First-principles data

| Formula | Symmetry | Functional | Result |
|---|---|---|---|
| triclinic Rh4Ir6NiRu | P-1 | PET-OMat-S (machine-learned potential) | Voigt–Reuss–Hill shear modulus 169.7 GPa; VRH Young's modulus 425.7 GPa; ν_VRH 0.254; longitudinal acoustic velocity (polycrystalline average) 5.503 km/s; polycrystalline transverse sound velocity 3.159 km/s; Debye characteristic temperature from elastic data 433.1 K |
| hexagonal MgGaB4 | P6/mmm | HSE06 | near-Fermi-level density of states (DOS, window half-width ≈ 0.2 eV) 0.099 states/eV per atom |